DFT results

ZnTi3N (space group R-3m, no. 166) was studied in DFT (LDA), where its theoretical band gap equals 0.00 eV. Within DFT (r2SCAN), a thin (10-10)-oriented layer of GaIn2Mg3Ca3 (about 14 Å thick (on the ordered crystal's own axes), with Ba for the outermost Ca) is found to have a theoretical band gap of 0.00 eV. Sr substituting for Hf (Sr_{Hf}) (4-fold site) in Hf3Ge2 (space group P4/mbm, no. 127) (1 in 18) was studied in r²SCAN+SOC, where its density of states within about 0.4 eV of the Fermi level equals 0.577 states/eV per atom. Within HSE12s, the (110) surface of BaCaZn (space group P4/nmm) (10.9 Å film) is found to have a theoretical band gap of 0.00 eV. Within TASK, MoTa3 (space group Immm, no. 71) is found to have a density of states within about 0.2 eV of the Fermi level of 0.821 states/eV per atom and a mean Fermi velocity of 5.221 10⁵ m/s. Ga substituting for B (site 1 of 2) in InAl3B2As6 (space group P1) (1 in 8) was studied in DFT (LDA) (remark: doubtful: it includes the strain energy of another functional's geometry), where its substitution energy equals -2.26 eV. Experiment gives undoped CuYO2 (phase not stated) an optical gap of 3.5 eV. Within DFT (LDA), In substituting for Cu (In_{Cu}) in delafossite CuYO2 (space group R-3m, no. 166) (1 in 13) is found to have a theoretical widest gap near the Fermi level of 1.332 eV and a theoretical gap between filled and empty levels of 1.332 eV. Within DFT (r2SCAN), Nb substituting for Mo (Nb_{Mo}) in MoVO5 (space group P4/n, no. 85) (1 in 4) (remark: doubtful) is found to have a substitution energy of -1.95 eV. A neutral Te interstitial in Cd4SSe2Te (space group Amm2) (32-atom cell, from the pure elements) was studied in hybrid DFT (HSE06), where its defect formation energy equals 1.76 eV. Within DFT-PBEsol, a thin (010)-oriented layer of CuHf2Ge (about 8 Å thick (on the ordered crystal's own axes), with Zn for the outermost Cu) is found to have a density of states within about 0.2 eV of the Fermi level of 0.855 states/eV per atom. A (001) film of Sc3BiTe2 (about 12 Å thick (on the ordered crystal's own axes), with Se for the outermost Te) was studied in DFT (r2SCAN), where its density of states within about 0.2 eV of the Fermi level equals 0.847 states/eV per atom. Within DFT-PBEsol, Al substituting for Ga in Ca2InGaN2 (space group P4mm) (1 in 4) is found to have a density of states within about 0.4 eV of the Fermi level of 0.118 states/eV per atom. Within DFT-PBEsol, Ca2ScPd3 (space group P4/mmm) is found to have a bulk modulus of 74 GPa. A neutral I vacancy in TiClI2 (space group Cmcm) (32-atom cell) was studied in r²SCAN+D3(BJ)-ATM, where its net spin moment of the cell equals 9 μB and its largest spin moment on one atom equals 1.072 μB. Rb2WF4Cl2 (space group C2/m) was studied in DFT-PBEsol, where its density of states within about 0.4 eV of the Fermi level equals 0.754 states/eV per atom. A neutral Co vacancy defect (Vac_{Co}) (next to 6 Co, 4 Cu and 2 Ni) in Cu3NiCo4 (space group R-3m, no. 166) (32-atom cell, from the pure elements) was studied in PET-OMat-S (machine-learned potential), where its defect formation energy equals 1.52 eV. An atomically thin sheet of Pb4O2SBr2 (space group C2/m, no. 12) (2 layers) was studied in HSE12+SOC, where its electron affinity equals 3.56 eV. Within DFT (r2SCAN), the (110) surface of CrIrAl2 (space group Fm-3m) (6.4 Å film) is found to have a net moment of 0.94 μB per atom. the AlCu2(10-10) surface (space group P-3m1, no. 164) (14.2 Å film) was studied in HISS (remark: doubtful: it includes the strain energy of another functional's geometry), where its surface energy equals 1.81 J/m². A neutral C vacancy defect (Va_{C}) (next to 2 Hf, 3 Ta and 1 V) in VTa4HfC4 (space group P2/m, no. 10) (30-atom cell) was studied in DFT-PBEsol (remark: doubtful: it relaxed to a cell whose proportions differ from the given one's by over 8%), where its density of states within about 0.4 eV of the Fermi level equals 0.398 states/eV per atom. Within PET-OMAD-S (machine-learned potential), TaWSiC3 (space group Cm) is found to have a shear modulus (Hill average) of 67.13 GPa, a Young's modulus (Hill average) of 183.2 GPa, a Poisson's ratio (Hill average) of 0.364, a longitudinal speed of sound in a polycrystal of 5.718 km/s, a transverse speed of sound in a polycrystal of 2.642 km/s and an elastic Debye temperature of 383.4 K. A neutral As vacancy defect (Vac_{As}) (site 1 of 2) in BiLa6As3Te2 (space group P-1, no. 2) (36-atom cell) was studied in DFT-PBEsol, where its density of states within about 0.4 eV of the Fermi level equals 0.468 states/eV per atom. The neutral H interstitial (H_{i}) in ZnMg5 (space group P4/mmm, no. 123) (54-atom cell) was studied in HSE12s, where its density of states within about 0.4 eV of the Fermi level equals 0.345 states/eV per atom. The (010) surface of MgHgZnS3 (space group Imm2) (4.0 Å film) was studied in PET-OMat-S (machine-learned potential), where its surface energy equals 0.28 J/m². LaSrNSe (space group Pca2_1, no. 29) was studied in DFT-PBEsol, where its energy of formation equals -1.62 eV per atom. Within r²SCAN+SOC, the AcAt3(0001) surface (space group P6_3/m, no. 176) (12.3 Å film) (remark: doubtful: it includes the strain energy of another functional's geometry) is found to have a surface energy of 0.24 J/m². Within DFT (r2SCAN), Al7Ga7O12F2 (space group P-1, no. 2) (middle pair) is found to have a shortest distance between the two F atoms of 3.802 Å. ZnHg2CdS4 (space group P3m1, no. 156) was studied in GAM, where its mean electron mass equals 0.10 electron masses. Within PET-OMAD-S (machine-learned potential), a neutral Ge vacancy defect (Vac_{Ge}) (next to 2 Si and 2 Sn) in ordered Sn0.1Ge0.2Si0.7 (space group Imm2, no. 44) (50-atom cell, from the pure elements) is found to have a defect formation energy of 1.51 eV. the PbCl2-type EuCl2(010) surface (6.6 Å film) was studied in DFT (r2SCAN), where its largest spin moment on one atom equals 6.924 μB. the Ta2ZnO6(100) surface (space group P4_2/mnm, no. 136) (4.7 Å film) was studied in hybrid DFT (HSE06), where its mean distance to the nearest neighbour equals 1.868 Å, its distance between the film's outermost nuclei equals 4.434 Å and its shortest distance between two atoms equals 1.831 Å. Ti2SbTe2 (space group R-3m, no. 166) was studied in r²SCAN+D3(BJ)+SOC, where its density of states within about 0.4 eV of the Fermi level equals 0.753 states/eV per atom.